Sc6InN7 (I4/mmm), carbon incorporated on the nitrogen sublattice (C_N) (site 3 of 4), x_C = 14.3% by r2SCAN+D3(BJ) (remark: doubtful) -> total magnetic moment per cell 0.309 Bohr magnetons, highest spin moment of any atom 0.126 Bohr magnetons